DFT results

With DFT-r2SCAN, we obtain for the 15 O atoms (those within 4 Å of the defect) at an O vacancy with one H 2.2 Å away (charge -1; as H on metal; the missing O was bonded to 1 In and 2 Ga; the metals nearest to the vacant site are Ga at 1.0 Å, Ga at 1.8 Å, In at 2.7 Å, In at 3.0 Å and Zn at 3.4 Å) in In-Ga-Zn oxide (amorphous, 2:1:1 metal atomic ratio) (remark: not checked against measurements; a learned potential made the glass; metals trap two of the electrons, and in HSE06 such forms are almost never as stable as charge +1; without the cell's charged background, about 0.2 eV higher per unit of positive charge) an average initial-state O 1s BE shift vs. the same atoms in the defect-free cell of -0.10 eV.

With DFT-r2SCAN, we obtain for the 16 O atoms (those within 4 Å of the defect) at an O vacancy holding one H (charge -1; as H on metal; the missing O was bonded to 1 In, 1 Ga and 1 Zn; nearest metals Zn at 1.7 Å, In at 1.9 Å, Ga at 2.3 Å, Ga at 2.6 Å and Ga at 3.1 Å) in InGaZnO4 in the amorphous state (remark: not checked against measurements; a learned potential made the glass; it may ionize in a larger cell; metals trap two of the electrons, and in HSE06 such forms are almost never as stable as charge +1; without the cell's charged background, about 0.2 eV higher per unit of positive charge) an average initial-state O 1s BE shift vs. the same atoms in the defect-free cell of -0.01 eV.

With DFT-r2SCAN, we obtain for the 11 O atoms (those within 4 Å of the defect) at interstitial H (charge -1; as H on metal; nearest metals Ga at 1.6 Å, Ga at 2.5 Å, Zn at 2.6 Å, Ga at 2.9 Å and Ga at 3.1 Å) in amorphous gallium zinc oxide with an atomic Ga:Zn ratio of 2:1 (remark: not checked against measurements; a learned potential made the glass; usually not the lowest form at this charge; without the cell's charged background, about 0.2 eV higher per unit of positive charge) an average initial-state O 1s BE shift vs. the same atoms in the defect-free cell of -0.27 eV.

Calculations on the 12 O atoms (those within 4 Å of the defect) at an O vacancy (charge +2; the missing O was bonded to 4 In; nearest metals In at 2.2 Å, In at 2.2 Å, In at 2.4 Å, In at 2.4 Å and In at 3.0 Å) in amorphous indium zinc oxide with an atomic In:Zn ratio of 5:1 with DFT-r2SCAN (remark: not checked against measurements; a learned potential made the glass; without the cell's charged background, about 0.2 eV higher per unit of positive charge) yield an average initial-state O 1s BE shift vs. the same atoms in the defect-free cell of 0.17 eV.

Calculations on the 12 O atoms (those within 4 Å of the defect) at an O vacancy (charge +2; the missing O was bonded to 2 In and 2 Zn; nearest metals Zn at 2.1 Å, Zn at 2.2 Å, In at 2.3 Å, In at 2.8 Å and In at 3.3 Å) in amorphous In-Zn oxide (In:Zn = 1:1) with DFT-r2SCAN (remark: not checked against measurements; a learned potential made the glass; without the cell's charged background, about 0.2 eV higher per unit of positive charge) yield an average initial-state O 1s BE shift vs. the same atoms in the defect-free cell of 0.36 eV.

With DFT-r2SCAN, we obtain for the 12 O atoms (those within 4 Å of the defect) at an O vacancy (charge 0; the missing O was bonded to 3 Ga; nearest metals Ga at 1.4 Å, Ga at 1.6 Å, Ga at 2.6 Å, Ga at 3.3 Å and Ga at 3.3 Å) in amorphous gallium zinc oxide with an atomic Ga:Zn ratio of 5:1 (remark: not checked against measurements; a learned potential made the glass; includes a lasting rearrangement of the glass) an average initial-state O 1s BE shift vs. the same atoms in the defect-free cell of -0.15 eV.

With DFT-r2SCAN, we obtain for the 17 O atoms (those within 4 Å of the defect) at an O vacancy with one H 2.0 Å away (charge -1; as H on metal; the missing O was bonded to 3 In; the metals nearest to the vacant site are In at 1.7 Å, In at 1.7 Å, In at 2.2 Å, Ga at 3.6 Å and Ga at 3.6 Å) in amorphous In-Ga-Zn oxide (In:Ga:Zn = 3:1:2) (remark: not checked against measurements; a learned potential made the glass; metals trap two of the electrons, and in HSE06 such forms are almost never as stable as charge +1; without the cell's charged background, about 0.2 eV higher per unit of positive charge) an average initial-state O 1s BE shift vs. the same atoms in the defect-free cell of -0.08 eV.

Calculations on the 11 O atoms (those within 4 Å of the defect) at an O vacancy (charge +2; the missing O was bonded to 3 In and 2 Zn; nearest metals In at 2.3 Å, Zn at 2.5 Å, In at 2.5 Å, Zn at 2.5 Å and In at 2.6 Å) in In-Ga-Zn oxide (amorphous, 4:1:1 metal atomic ratio) with DFT-r2SCAN (remark: not checked against measurements; a learned potential made the glass; includes a lasting rearrangement of the glass; without the cell's charged background, about 0.2 eV higher per unit of positive charge) yield an average initial-state O 1s BE shift vs. the same atoms in the defect-free cell of 0.22 eV.

With DFT-r2SCAN, we obtain for the 11 O atoms (those within 4 Å of the defect) at interstitial H (charge -1; as H on metal; nearest metals Zn at 1.6 Å, Zn at 1.7 Å, Zn at 2.8 Å, Zn at 3.1 Å and Zn at 3.2 Å) in amorphous gallium zinc oxide with an atomic Ga:Zn ratio of 1:5 (remark: not checked against measurements; a learned potential made the glass; usually not the lowest form at this charge; includes a lasting rearrangement of the glass; without the cell's charged background, about 0.2 eV higher per unit of positive charge) an average initial-state O 1s BE shift vs. the same atoms in the defect-free cell of 0.01 eV.

Calculations on the 12 O atoms (those within 4 Å of the defect) at an O vacancy (charge 0; the missing O was bonded to 3 In and 1 Ga; nearest metals In at 1.5 Å, In at 2.4 Å, Ga at 2.5 Å, In at 2.6 Å and In at 2.8 Å) in amorphous In-Ga oxide (In:Ga = 3:1) with DFT-r2SCAN (remark: not checked against measurements; a learned potential made the glass; it may ionize in a larger cell; includes a lasting rearrangement of the glass) yield an average initial-state O 1s BE shift vs. the same atoms in the defect-free cell of 0.02 eV.

With PBEsol on HSE06 geometries, we obtain for the model's 10 O atoms bonded to four Al in the amorphous Al2O3 in a stack of bilayer of a-Al2O3 on top of a-In3GaZn2O8 (remark: atoms' shifts narrowly missed their lab check; one small model of the interface) a mean initial-state O 1s BE shift vs. the mean line inside the a-Al2O3 of 0.36 eV, a minimum O 1s binding energy shift without final-state screening, measured from the average line inside the amorphous Al2O3 of -0.01 eV and a maximum initial-state O 1s core-level shift relative to the mean line inside the amorphous Al2O3 of 1.08 eV.

With DFT-r2SCAN, we obtain for the 13 O atoms (those within 4 Å of the defect) at an O vacancy holding one H (charge -1; as H on metal; the missing O was bonded to 1 In, 1 Ga and 1 Zn; nearest metals Ga at 1.8 Å, Zn at 1.9 Å, Zn at 2.5 Å, In at 2.7 Å and Ga at 3.6 Å) in In-Ga-Zn oxide (amorphous, 2:1:2 metal atomic ratio) (remark: not checked against measurements; a learned potential made the glass; it may ionize in a larger cell; metals trap two of the electrons, and in HSE06 such forms are almost never as stable as charge +1; without the cell's charged background, about 0.2 eV higher per unit of positive charge) an average initial-state O 1s BE shift vs. the same atoms in the defect-free cell of -0.23 eV.

Calculations on the 12 non-hydroxyl O atoms (those within 4 Å of the defect) at interstitial H (charge -1; as a hydroxyl; nearest metals Ga at 2.2 Å, In at 2.6 Å, Ga at 2.8 Å, Ga at 2.8 Å and Ga at 3.1 Å) in amorphous indium gallium oxide with an atomic In:Ga ratio of 1:5 with DFT-r2SCAN (remark: not checked against measurements; a learned potential made the glass; metals trap two of the electrons, and in HSE06 such forms are almost never as stable as charge +1; includes a lasting rearrangement of the glass; without the cell's charged background, about 0.2 eV higher per unit of positive charge) yield an average initial-state O 1s BE shift vs. the same atoms in the defect-free cell of -0.07 eV.

Calculations on the 10 O atoms (those within 4 Å of the defect) at an O vacancy (charge 0; the missing O was bonded to 3 In and 1 Ga; nearest metals Ga at 1.5 Å, In at 2.2 Å, In at 2.2 Å, In at 2.8 Å and In at 3.6 Å) in In-Ga-Zn oxide (amorphous, 10:1:1 metal atomic ratio) with DFT-r2SCAN (remark: not checked against measurements; a learned potential made the glass; the structure isn't a minimum in HSE06; includes a lasting rearrangement of the glass) yield an average initial-state O 1s BE shift vs. the same atoms in the defect-free cell of -0.04 eV.

With DFT-r2SCAN, we obtain for the 12 non-hydroxyl O atoms (those within 4 Å of the defect) at interstitial H (charge +1; as a hydroxyl; nearest metals Ga at 2.5 Å, Ga at 2.5 Å, Ga at 2.6 Å, Ga at 2.8 Å and Ga at 2.8 Å) in Ga2O3 in the amorphous state (remark: not checked against measurements; a learned potential made the glass; without the cell's charged background, about 0.2 eV higher per unit of positive charge) an average initial-state O 1s BE shift vs. the same atoms in the defect-free cell of 0.06 eV.